formula & space group & system & method & strain energy [meV per atom] & avg. in-plane stress (+ = tension) [GPa] \\
\hline
TaTiBa$_2$O$_6$ & P4/mmm, tetragonal & +1% biaxial strain in the (100) plane & PET-OMat-S (machine-learned potential) & 2.525 & 2.917 \\
Ni$_3$Co$_3$Fe$_2$ & P-4m2, tetragonal & -1.6% biaxial strain in the (001) plane & MACE-MPA-0 (machine-learned potential) & 3.812 & -3.614 \\